{"formula": "NiAlO(AsO4)", "sg": "P-1", "xc": "r2SCAN+U", "density [g/cm³]": 4.82, "energy above competing phases [meV/atom]": 15}
{"formula": "tetragonal Ba2ScGeO3", "sg": "P4/nmm", "xc": "r2SCAN+rVV10", "density [g/cm³]": 5.32, "cohesive energy [eV/atom]": 5.73, "states at Fermi level [per eV per atom]": 0.194}